Task: estimate the CCSD(T)//ωB97X-D3(BJ) result for gaseous TiO (name: titanium monoxide) (remark: not checked against measurements).
Answer: ionization energy without geometry relaxation 6.83 eV, VEA 1.26 eV, electron affinity (adiabatic) 1.32 eV and anion vertical detachment energy 1.31 eV